DFT results

ZrIn3 in I4/mmm | DFT (r2SCAN) | shear modulus G 54 GPa | elastic modulus (E) 134 GPa